First-principles data

Task: estimate the PET-OMat-S (machine-learned potential) result for a neutral missing Th atom in ThNi2 (Fd-3m) (24-atom supercell, Th-rich conditions).
Answer: energy of formation -1.46 eV

Task: estimate the SevenNet-l3i5+D3(BJ) (machine-learned potential) result for Ti2Sn3S5Se5 (P3m1).
Answer: arithmetic mean of the Voigt and Reuss shear moduli 20.72 GPa, polycrystalline Young's modulus (Hill) 52.88 GPa, c11 111.0 GPa, c12 40.05 GPa, c13 17.29 GPa and c33 39.06 GPa

Task: estimate the r2SCAN result for a neutral Al antisite on the In site in ZnAlInSe4 (I-4) (35-atom supercell).
Answer: mean radial displacement of the defect's first coordination shell (positive outward) -0.181 Å and max. displacement of host atoms 0.182 Å

Q: What does r2SCAN+rVV10 give for Ru5Ni (Pmn21) (remark: doubtful: it includes the strain energy of another functional's geometry)?
A: The E_form is 0.09 eV atom⁻¹.

Task: estimate the revPBE result for the (100) surface of NiAl5 (Cmmm) (5.9 Å film) (remark: doubtful).
Answer: density of states within about 0.2 eV of the Fermi energy 0.578 states/eV per atom

Q: What does LDA (VWN) give for the (110) surface of TiTaRu2 (Fm-3m) (6.6 Å film) (remark: doubtful)?
A: The density of states within about 0.2 eV of the Fermi energy is 0.758 states/eV per atom.

Task: estimate the revTPSS result for F substituting for O (3-fold site) in InCu7O4 (C2/m) (1 in 8) (remark: doubtful: it includes the strain energy of another functional's geometry).
Answer: energy of substitution -0.08 eV

Task: estimate the PBE+D3(BJ) result for an ultrathin sheet of WMoS2Se2 (Pm) (1-layer).
Answer: conduction band minimum below the vacuum level 3.77 eV